First-principles data

We ran GGA-PBEsol on VTaCN in P-6m2 and found that its volume is 11 Å3/atom.